Calculated properties

| Compound | Space group | Method | Remark | Formation energy [eV per atom] |
|---|---|---|---|---|
| Ag2PSbSr2 | #187 | MACE-MPA-0 (machine-learned potential) | - | -0.73 |
| Ag2MnCl4 | I-4 | SCAN | doubtful: it includes the strain energy of another functional's geometry | -0.95 |
| CN3Nb2Zr2 | #44 | r²SCAN | doubtful: it includes the strain energy of another functional's geometry | -1.10 |
| BaFe2O5Y | #123 | OFR2 | not the ground state; doubtful: it includes the strain energy of another functional's geometry | -2.32 |